AM05 predicts that C15 LaRu₂ has a spin moment of La of 0.00 μB and a spin moment of Ru of 0.00 μB.